Calculated properties

## monoclinic HfO₂, O-site Br (BrO), 3-fold Hf-coordinated O site, mean distance 2.08 Å, total magnetic moment 1 μB for q = +4 and 0 μB for q = +3
HSE results
remark: it has rearranged away from the named sites; one charge is never the lowest (negative U); the host also self-traps holes; such energies were too low in their lab check
optical ionization energy (vertical) for hole detrapping from charge +4: 1.32 eV

## β-Si₃N₄, Si-site Os (OsSi), μ_tot(q = -5) = 1 μB, μ_tot(q = -6) = 0 μB
HSE results
remark: an unsure charge correction; such energies were too low in their lab check
vertical absorption energy for exciting an electron from the defect at charge -6 to the conduction band: 1.01 eV
vertical PL energy, valence band hole captured by the defect at q = -6: 4.76 eV